- Ti3CaBa2O9 (P-3m1): rigid-ion Morse (force field) compression modulus 166 GPa
- MnCsI3 (P6_3/mmc), +3.6% [1-100]/[0001] shear strain: LDA net magnetic moment μ 0.00 μB/atom
- Ni2PAsS2 (P21): PBE electronic density of states near the Fermi level (within about 0.4 eV) 0.508 states/eV per atom
- CrSBr (Pmmn), -0.8% uniaxial strain along [001]: rev-vdW-DF2 volume per atom 21.9 Å3/atom
- cubic MoC: CHGNet 0.3.0 (machine-learned potential) aggregate compressional wave velocity VP 6.256 km/s, vt (polycrystal) 1.266 km/s, θD^el 196.8 K [lab value: MoC (phase not stated): Debye temperature 620 K]
- half-Heusler CoTiAs (F-43m), external pressure of 5 GPa: r2SCAN+rVV10 lowest q = 0 optical phonon frequency ν_opt (minus sign if imaginary) 270.3 1/cm
- SiSn (Pmma): GFN1-xTB (tight binding) polycrystalline shear modulus in the Voigt-Reuss-Hill approximation 21.27 GPa, aggregate Young's modulus Y (VRH) 57.93 GPa, ν_VRH 0.362, Vickers hardness HV from an empirical formula 3.212 GPa, aggregate compressional wave velocity VP 4.652 km/s, vt (polycrystal) 2.167 km/s
- TaLaO4 (Cmc2_1): PBE ΔHf -3.26 eV atom⁻¹
- HfMoP2 (P-3m1), uniaxial [11-20] strain of +2.4%: PBE a-axis lattice constant 3.327 Å, cell length c 6.702 Å, volumetric mass density 8.578 g/cm3, ⟨dNN⟩ 2.522 Å, shortest Mo nearest-neighbour distance 2.489 Å, largest Mo–ligand distance in the first coordination shell 2.499 Å
- SnNbPb2O6 (P4/mmm): BLYP ΔHf -1.80 eV atom⁻¹
- MoGeSi (I4mm), biaxial ε∥ = +0.75%, (001) plane: PET-OMat-S (machine-learned potential) strain-induced change in total energy 1.998 meV/atom, average in-plane stress (tensile positive) 2.938 GPa
- L12 ZnPt3 (Pm-3m): PBEsol electronic density of states near the Fermi level (within about 0.4 eV) 0.803 states/eV per atom
- Li4MoO4 (I4/m): LDA (remark: doubtful: the k-mesh, or the interpolation on it, may be too coarse) net magnetic moment μ 0.06 μB/atom
- BiSbTe3 (C2/m): PBEsol theoretical band gap 0.00 eV
- AlV6Sb (Pm-3), at the lattice parameters of V6AlAs: PBE theoretical band gap 0.00 eV
- SnSSe, 2D form, uniaxial strain of -1.2% parallel to the shortest primitive vector: PBEsol (remark: doubtful) E_vac − E_CBM 5.40 eV
- SnGe2S3 (P3m1): LDA (remark: without LO-TO splitting) highest phonon wavenumber at q = 0 (without LO–TO splitting) 262 1/cm
- Fe2O3 (R-3c): PBEsol a-axis lattice constant 4.700 Å, cell length c 13.21 Å, volumetric mass density 6.295 g/cm3, ⟨dNN⟩ 1.869 Å [lab value: Fe2O3 (hematite, R-3c): density 5.1 g/cm³ (natural mineral)]
- SnCuNi2 (Amm2), +2.25% [010]/[001] shear strain: PBE electronic density of states near the Fermi level (within about 0.2 eV) 0.629 states/eV per atom, strain-induced change in total energy 0.954 meV/atom, shear stress component 1.062 GPa
- chalcopyrite ZnSiAs2 (I-42d): PBEsol compression modulus 75 GPa
- Pb3ZrSn2O9 (P4/mmm): SevenNet-l3i5 (machine-learned potential) volume per atom 14.3 Å3/atom
- Mn2PAs (Pmc2_1), biaxial ε∥ = -0.75%, (001) plane: PBE largest As–ligand distance in the first coordination shell 2.436 Å, strain along the (001) plane normal 0.508 %
- Ba2ZrTiO6 (P4/mmm), started as P4/mmm: mBJ theoretical direct gap Eg,dir 3.232 eV
- CoKF3 (P4/mmm), uniaxial [110] strain of -0.8%: MACE-MPA-0 (machine-learned potential) strain-induced change in total energy 0.204 meV/atom, uniaxial stress (+ tensile, − compressive) -0.574 GPa